Calculated properties

DD-r²SCAN run on wurtzite aluminium nitride (P6_3mc), Li–Li defect pair (LiAl–LiAl), in its lowest form at each charge (remark: the pair may not be bound; not checked against measurements) finished: trace of the relaxation volume tensor for q = -3, EF at the VBM = 8.2 Å^3, ΔV_rel (q = -3, EF = EC) = -12.9 Å^3, slope of defect formation energy vs. (001) biaxial tensile strain, charge state -3, Fermi level at VBM = -557 meV/%, rate of change of the formation energy with uniaxial-stress tensile strain along [100], q = -3, Fermi energy at the valence band edge, lowest value over orientations = -201 meV/%, max. dE_f/dε over orientations (uniaxial stress ∥ [100], tensile ε > 0, q = -3, EF = E_VBM) = -197 meV/%
HSE06 hybrid DFT run on θ-Al2O3 (C2/m), F on O's site next to Ga on Al's site, in its lowest form at each charge (remark: not checked against measurements) finished: trace of the relaxation volume tensor for q = -1, EF at the VBM = 7.4 Å^3, ΔV_rel (q = -1, EF = EC) = 0.1 Å^3, slope of defect formation energy vs. (001) biaxial tensile strain, charge state -1, Fermi level at VBM = -136 meV/%, linear coefficient of E_f(ε) for uniaxial stress in the [100] direction, ε > 0 in tension, charge state -1, εF at the VBM = -35 meV/%
HSE06 hybrid DFT run on alpha-gallium mononitride, Fe–F defect pair (Fe_Ga–F_i), in its lowest form at each charge (remark: not checked against measurements) finished: trace of the relaxation volume tensor for q = -1, EF at the VBM = 9.3 Å^3, ΔV_rel (q = -1, EF = EC) = 3.2 Å^3, slope of defect formation energy vs. (001) biaxial tensile strain, charge state -1, Fermi level at VBM = -155 meV/%, rate of change of the formation energy with uniaxial-stress tensile strain along [100], q = -1, Fermi energy at the valence band edge, lowest value over orientations = -53 meV/%, max. dE_f/dε over orientations (uniaxial stress ∥ [100], tensile ε > 0, q = -1, EF = E_VBM) = -51 meV/%
HSE06 hybrid DFT run on rutile germanium oxide, Al–Al defect pair (AlGe–AlGe), in its lowest form at each charge (remark: not checked against measurements) finished: trace of the relaxation volume tensor for q = -1, EF at the VBM = 0.0 Å^3, ΔV_rel (q = -1, EF = EC) = -8.5 Å^3
r2SCAN meta-GGA run on Al3Ni2 (P-3m1), migration of the I interstitial, at rest I takes a site of Al and pushes that atom out, at the highest saddle for diffusion in three dimensions, I next to 6 Ni and 8 Al (remark: rough, from a coarse k-mesh) finished: relaxation volume = 22.7 Å^3
r2SCAN meta-GGA run on diamond-cubic germanium (Fd-3m), substitutional Cd dopant (CdGe), in its lowest form at each charge finished: trace of the relaxation volume tensor for q = -2, EF at the VBM = 12.5 Å^3, ΔV_rel (q = -2, EF = EC) = -2.4 Å^3, slope of defect formation energy vs. (001) biaxial tensile strain, charge state -2, Fermi level at VBM = -73 meV/%, linear coefficient of E_f(ε) for uniaxial stress in the [110] direction, ε > 0 in tension, charge state -2, εF at the VBM = -36 meV/%
r2SCAN meta-GGA run on hafnium(IV) silicate (I4_1/amd), F–P defect pair (FO–PSi), in its lowest form at each charge (remark: not checked against measurements) finished: trace of the relaxation volume tensor for q = -4, EF at the VBM = 17.1 Å^3, ΔV_rel (q = -4, EF = EC) = 1.2 Å^3, slope of defect formation energy vs. (001) biaxial tensile strain, charge state -4, Fermi level at VBM = -220 meV/%, rate of change of the formation energy with uniaxial-stress tensile strain along [100], q = -4, Fermi energy at the valence band edge, lowest value over orientations = -140 meV/%, max. dE_f/dε over orientations (uniaxial stress ∥ [100], tensile ε > 0, q = -4, EF = E_VBM) = -69 meV/%
HSE06 hybrid DFT run on cubic gallium monophosphide, Hf at the Ga position (HfGa), in its lowest form at each charge (remark: not checked against measurements) finished: relaxation volume in charge state 0 = 11.6 Å^3, (dE_f/dε_∥)_min over orientations, (001) biaxial strain, tension positive, q = 0 = -91 meV/%, largest (most positive or least negative) strain derivative of the formation energy among defect orientations, (001) biaxial tension, q = 0 = -37 meV/%, strain derivative of the defect formation energy for uniaxial stress along [110] (tensile strain positive), charge state 0, minimum over defect orientations = -44 meV/%, highest slope of formation energy vs. tensile strain among defect orientations, uniaxial stress along [110], charge 0 = -18 meV/%
r2SCAN meta-GGA run on AlZr (Cmcm), O at a vacancy of Al near Al on Zr's site (remark: may depend on the cell's size) finished: relaxation volume V_rel calculated with a supercell of 192 lattice sites = -13.8 Å^3, minimum interatomic distance between the defect atom and Zr = 2.09 Å
HSE06 hybrid DFT run on bixbyite yttrium(III) oxide, Ge–H defect pair (Ge_Y–H_i), in its lowest form at each charge (remark: not checked against measurements) finished: relaxation volume in charge state 0 = 7.6 Å^3, (dE_f/dε_∥)_min over orientations, (001) biaxial strain, tension positive, q = 0 = -100 meV/%, largest (most positive or least negative) strain derivative of the formation energy among defect orientations, (001) biaxial tension, q = 0 = -23 meV/%, strain derivative of the defect formation energy for uniaxial stress along [110] (tensile strain positive), charge state 0, minimum over defect orientations = -45 meV/%, highest slope of formation energy vs. tensile strain among defect orientations, uniaxial stress along [110], charge 0 = 7 meV/%
DD-r²SCAN run on zincite (zinc monoxide), Pt at the Zn position (PtZn), in its lowest form at each charge (remark: the spin is unsure; not checked against measurements) finished: relaxation volume in charge state 0 = 7.9 Å^3, rate of change of formation energy with (001) in-plane biaxial tensile strain at charge 0 = -219 meV/%, strain derivative of the defect formation energy for uniaxial stress along [100] (tensile strain positive), charge state 0, minimum over defect orientations = -114 meV/%, highest slope of formation energy vs. tensile strain among defect orientations, uniaxial stress along [100], charge 0 = -33 meV/%
r2SCAN meta-GGA run on zinc-blende ZnS, Cd–vacancy defect pair (CdZn–VZn), in the lowest form on its migration path (remark: a rival form or path lies close; not checked against measurements) finished: trace of the relaxation volume tensor for q = -2, EF at the VBM = 0.6 Å^3, ΔV_rel (q = -2, EF = EC) = -18.1 Å^3
HSE06 hybrid DFT run on 3C-carborundum, P–vacancy defect pair (PSi–VSi), in its lowest form at each charge (remark: the spin is unsure; not checked against measurements) finished: relaxation volume in charge state 0 = -0.2 Å^3, (dE_f/dε_∥)_min over orientations, (001) biaxial strain, tension positive, q = 0 = -14 meV/%, largest (most positive or least negative) strain derivative of the formation energy among defect orientations, (001) biaxial tension, q = 0 = 14 meV/%, strain derivative of the defect formation energy for uniaxial stress along [110] (tensile strain positive), charge state 0, minimum over defect orientations = -17 meV/%, highest slope of formation energy vs. tensile strain among defect orientations, uniaxial stress along [110], charge 0 = 9 meV/%
r2SCAN meta-GGA run on m-hafnium dioxide, N–N defect pair (NO–NO), in its lowest form at each charge (remark: the spin is unsure; not checked against measurements) finished: trace of the relaxation volume tensor for q = +2, EF at the VBM = 3.9 Å^3, ΔV_rel (q = +2, EF = EC) = 5.7 Å^3
HSEsol run on α-quartz silicon(IV) oxide, oxygen–silicon divacancy (VO–VSi), in its lowest form at each charge (remark: depends on the cell's size; not checked against measurements) finished: trace of the relaxation volume tensor for q = -2, EF at the VBM = -89.9 Å^3, ΔV_rel (q = -2, EF = EC) = -123.2 Å^3, slope of defect formation energy vs. (001) biaxial tensile strain, charge state -2, Fermi level at VBM = 348 meV/%, rate of change of the formation energy with uniaxial-stress tensile strain along [100], q = -2, Fermi energy at the valence band edge, lowest value over orientations = -7 meV/%, max. dE_f/dε over orientations (uniaxial stress ∥ [100], tensile ε > 0, q = -2, EF = E_VBM) = 380 meV/%
HSE06 hybrid DFT run on diamond cubic elemental silicon (Fd-3m), Ga–Te defect pair (GaSi–TeSi), in its lowest form at each charge finished: relaxation volume in charge state 0 = 14.3 Å^3, rate of change of formation energy with (001) in-plane biaxial tensile strain at charge 0 = -110 meV/%, strain derivative of the defect formation energy for uniaxial stress along [110] (tensile strain positive), charge state 0, minimum over defect orientations = -67 meV/%, highest slope of formation energy vs. tensile strain among defect orientations, uniaxial stress along [110], charge 0 = -36 meV/%
HSE06 hybrid DFT run on zinc-blende GaAs (F-43m), Ga on As's site next to interstitial Li, in its lowest form at each charge (remark: the spin is unsure) finished: trace of the relaxation volume tensor for q = +1, EF at the VBM = 16.2 Å^3, ΔV_rel (q = +1, EF = EC) = 34.9 Å^3, minimum dE_f/dε over defect orientations for biaxial tensile strain in the (001) plane, q = +1, EF at the VBM = -101 meV/%, upper bound over defect orientations of the formation energy change per unit tensile biaxial strain in the (001) plane, charge +1, Fermi level at VBM = -75 meV/%, rate of change of the formation energy with uniaxial-stress tensile strain along [110], q = +1, Fermi energy at the valence band edge, lowest value over orientations = -70 meV/%, max. dE_f/dε over orientations (uniaxial stress ∥ [110], tensile ε > 0, q = +1, EF = E_VBM) = -3 meV/%
r2SCAN meta-GGA run on β-Ga2O3 (C2/m), C on O's site next to Hf on Ga's site, in its lowest form at each charge (remark: not checked against measurements) finished: trace of the relaxation volume tensor for q = -1, EF at the VBM = 17.3 Å^3, ΔV_rel (q = -1, EF = EC) = 10.1 Å^3, slope of defect formation energy vs. (001) biaxial tensile strain, charge state -1, Fermi level at VBM = -292 meV/%, linear coefficient of E_f(ε) for uniaxial stress in the [100] direction, ε > 0 in tension, charge state -1, εF at the VBM = -75 meV/%
DD-r²SCAN run on baddeleyite (zirconium oxide), Si–Ti defect pair (SiZr–TiZr), in its lowest form at each charge (remark: not checked against measurements) finished: relaxation volume in charge state 0 = -2.3 Å^3, rate of change of formation energy with (001) in-plane biaxial tensile strain at charge 0 = 257 meV/%, ∂E_form/∂ε for [100] uniaxial loading with free lateral relaxation, tensile strain positive, charge 0 = 41 meV/%